Simulation summary

gaseous InCl3(NMe3), name: trichloro(trimethylamine)indium
functional: binary-encounter-Bethe (BEB) theory on G0W0 levels//ωB97X-D3(BJ)
remark: not checked against measurements
total ionisation cross section σ<sub>ion</sub> for 12 eV electrons: 0.523 Å²
total ionisation cross section σ<sub>ion</sub> for 15 eV electrons: 3.42 Å²
total ionisation cross section σ<sub>ion</sub> for 20 eV electrons: 9.02 Å²
total ionisation cross section σ<sub>ion</sub> for 30 eV electrons: 17.0 Å²
total ionisation cross section σ<sub>ion</sub> for 50 eV electrons: 23.6 Å²
total ionisation cross section σ<sub>ion</sub> for 70 eV electrons: 24.9 Å²

gaseous GeCl3(OSiH3), name: trichloro(siloxy)germane
functional: binary-encounter-Bethe (BEB) theory on G0W0 levels//ωB97X-D3(BJ)
remark: not checked against measurements
total ionisation cross section σ<sub>ion</sub> for 12 eV electrons: 0.000834 Å²
total ionisation cross section σ<sub>ion</sub> for 15 eV electrons: 1.85 Å²
total ionisation cross section σ<sub>ion</sub> for 20 eV electrons: 6.26 Å²
total ionisation cross section σ<sub>ion</sub> for 30 eV electrons: 12.4 Å²
total ionisation cross section σ<sub>ion</sub> for 50 eV electrons: 17.2 Å²
total ionisation cross section σ<sub>ion</sub> for 70 eV electrons: 18.1 Å²